Calculated properties

r2SCAN+rVV10 gives the band of the rock of CH3 bonded to C (mixed with the O-C stretch of CH3 bonded to O; C-C stretch of CH2 bonded to C and Si; the higher in wavenumber of 2 such; one mode per cell) at the reacting site after the step O-H* + Si(nPr)(OMe)3 → O-Si(nPr)(OMe)2* + MeOH on a-SiO2 (4.1 OH/nm²) (cell covering 1.5 square nanometres) (remark: not checked against measurements; one small patch, and a learned potential made the glass; the product may have lower forms) an infrared intensity (per cell, field normal to the surface) of 0.0 km/mol.
r2SCAN+rVV10 gives the band of the Mo-Cl stretch of Cl bonded to Mo (mixed with the motion of the slab's own bonds; one mode per cell) at the reacting site after the step MoO2Cl2 → MoO2Cl* + Cl* on bare AlN(10-10) (cell covering 0.9 square nanometres) (remark: not checked against measurements; the product may have lower forms; less sure, as it couples to atoms that were held) an infrared intensity (per cell, field normal to the surface) of 15 km/mol.
DFT (PBEsol) gives the band of the O-H stretch of OH bonded to two Hf (one mode per cell) at the reacting site before the step O-H* + O-HfCl3* → (O)2HfCl2* + HCl (earlier: HfCl4 binds at O-H and loses Cl as HCl) on hydroxylated monoclinic HfO2(-111), with 2.3 terminal OH and 2.3 bridging OH per nm² (1.3 nm² cell) (remark: not checked against measurements) an infrared intensity (per cell, field normal to the surface) of 0.3 km/mol.
r2SCAN+rVV10 predicts that the band of the skeletal bend at CH bonded to two C and Hf (the lower in wavenumber of 2 such; 2 modes per cell) at the reacting site after the step N-H* + HfCp(NMe2)3 → N-Hf(C5H5)(NMe2)2* + HNMe2 on β-Si3N4(0001) (NH2: 6.0 nm⁻², NH: 6.0 nm⁻²) (cell covering 1.5 square nanometres) (remark: not checked against measurements; the product may have lower forms) has an infrared intensity (per cell, field normal to the surface) of 0.1 km/mol.
DFT (PBEsol) predicts that the band of the antisymmetric C-H stretch of CH2 bonded to C and N (mixed with the antisymmetric C-H stretch of CH3 bonded to N; the higher in wavenumber of 2 such; one mode per cell) at the reacting site after the step O-H* + Hf(NEtMe)4 → O-Hf(NEtMe)3* + HNEtMe on OH/H-terminated Si(100)-(2×1) (one of each per dimer, all OH on the same side of the dimer row) (cell covering 1.2 square nanometres) (remark: not checked against measurements; the product may have lower forms; rough, from few k-points) has an infrared intensity (per cell, summed over both in-plane directions) of 25 km/mol.
rev-vdW-DF2 gives the band of the O-H stretch of hydrogen-bonded OH bonded to Ga (one mode per cell) on (0001) surface of GaN with three quarters of the outermost gallium atoms bonded to OH and the remainder to H2O (cell covering 1.0 square nanometres) (remark: not checked against measurements; the slab has an unscreened polarization field) an infrared intensity (per cell, field normal to the surface) of 4.3 km/mol.
r2SCAN+rVV10 predicts that the band of the antisymmetric Ru-O stretch of O bonded to three Ru (8 modes per cell) on Ru(0001), with a quarter layer of O in hcp hollows (2×2) (cell covering 1.0 square nanometres) (remark: not checked against measurements) has an infrared intensity (per cell, field normal to the surface) of 0.0 km/mol.
r2SCAN+rVV10 predicts that the band of the bend of OH bonded to two Al and Hf (the 3rd highest in wavenumber of 3 such; 2 modes per cell) at the reacting site after the step O-H* + Hf(OMe)4 → O-Hf(OMe)3* + MeOH on hydroxylated alpha-Al2O3 (0001) carrying 15.3 × 10¹⁴ bridging OH/cm² (cell covering 1.4 square nanometres) (remark: not checked against measurements; the product may have lower forms; less sure, as it couples to atoms that were held) has an infrared intensity (per cell, field normal to the surface) of 13 km/mol.
DFT (PBEsol) gives the band of the umbrella of GeH3 bonded to Ge (one mode per cell) at the reacting site before the step GeH3* → GeH* + H2(g) (at two bonded surface atoms (Ge-GeH3 and Ge-H)) on otherwise H-covered Ge(110) (1.4 nm² cell) (remark: not checked against measurements) an infrared intensity (per cell, field normal to the surface) of 71 km/mol.
rev-vdW-DF2 predicts that the band of the free O-H stretch of hydrogen-bonded OH2 bonded to Zr (3 modes per cell) on hydroxylated monoclinic ZrO2(-111) with terminal OH, bridging OH and H2O densities of 2.3, 2.3 and 2.3 nm⁻² respectively (cell covering 1.3 square nanometres) (remark: not checked against measurements) has an infrared intensity (per cell, field normal to the surface) of 0.6 km/mol.
DFT (PBEsol) gives the band of the torsion of SH bonded to Zn (mixed with the torsion of SH2 bonded to Zn; the lower in wavenumber of 2 such; one mode per cell) on sphalerite-type ZnS(110) with a 2:1 mix of molecular and dissociated (SH + H) H2S, totaling one molecule per surface Zn (cell covering 1.2 square nanometres) (remark: not checked against measurements) an infrared intensity (per cell, field normal to the surface) of 0.0 km/mol.
DFT (PBEsol) predicts that the band of the Hf-O stretch of O bonded to Hf and three Mg (mixed with the skeletal bend at Mg bonded to six O; bend of OH bonded to three Mg; one mode per cell) at the reacting site after the step O-H* + HfCl4 → O-HfCl3* + HCl on hydroxylated MgO(111), with 13.1 bridging OH per nm² (0.9 nm² cell) (remark: not checked against measurements; the product may have lower forms) has an infrared intensity (per cell, field normal to the surface) of 42 km/mol.
rev-vdW-DF2 predicts that the band of the bend of CH bonded to two C (the 3rd highest in wavenumber of 8 such; 2 modes per cell) at the reacting site after the step aniline → NHPh* + H* (aniline dissociates at a bond to H) on bare (111)-oriented Cu (cell covering 0.9 square nanometres) (remark: not checked against measurements; the product may have lower forms) has an infrared intensity (per cell, field normal to the surface) of 0.9 km/mol.
r2SCAN+rVV10 gives the band of the Al-As stretch of AsH bonded to Al and C (mixed with the motion of the slab's own bonds; one mode per cell) at the reacting site after the step AsH2C(CH3)3(g) → AsHC(CH3)3* + H* (at two bonded surface atoms (bare Al and bare As)) on clean AlAs(110) (cell covering 1.4 square nanometres) (remark: not checked against measurements; the product may have lower forms) an infrared intensity (per cell, field normal to the surface) of 5.8 km/mol.
r2SCAN+rVV10 predicts that the band of the antisymmetric Si-Cl stretch of Cl bonded to Si (one mode per cell) at the reacting site after the step SiH2Cl2(g) → SiHCl2* + H* (at the two atoms of one dimer (bare Si and bare Si)) on clean Si0.25Ge0.75(001)-2×1 (cell covering 2.5 square nanometres) (remark: not checked against measurements; this method's intensities are noisy on Si and Ge, and weak ones by twofold or more; the product may have lower forms) has an infrared intensity (per cell, field normal to the surface) of 0.7 km/mol.
rev-vdW-DF2 predicts that the band of the in-plane vibration of H bonded to three Mo (mixed with the up-and-down vibration of H bonded to three Mo; 2 modes per cell) at the reacting site after the step EtSH → SEt* + H* (EtSH dissociates at a bond to H) on bare (110)-oriented Mo (cell covering 1.1 square nanometres) (remark: not checked against measurements; the product may have lower forms) has an infrared intensity (per cell, field normal to the surface) of 0.2 km/mol.